| compound | space group | system | functional | remark | result |
|---|---|---|---|---|---|
| SrNiSe3 | P63mc | - | OFR2 | - | average DOS within approximately ±0.2 eV of the Fermi level 0.734 states/eV per atom |
| plutonium monosulphide | #194 | started as NiAs type | DFT-r2SCAN | - | average DOS within approximately ±0.2 eV of the Fermi level 1.230 states/eV per atom; average band velocity magnitude at E_F 1.057 10⁵ m/s; spin polarization near the Fermi level 86.64 %; largest atomic spin magnetic moment 5.612 Bohr magnetons; energy relative to the Pm-3m phase 9.16 meV atom⁻¹ |
| V3Se2Te4 | P3m1 | on the lattice of Mo3Se2Te4 | DFT (LDA) | doubtful: the smearing may have much effect on the result | average DOS within approximately ±0.2 eV of the Fermi level 1.066 states/eV per atom; spin polarization near the Fermi level -8.07 %; largest atomic spin magnetic moment 0.589 Bohr magnetons |
| InAgSr6 | #139 | -1.5% uniaxial strain along [110] | AM05 | - | average DOS within approximately ±0.2 eV of the Fermi level 0.954 states/eV per atom |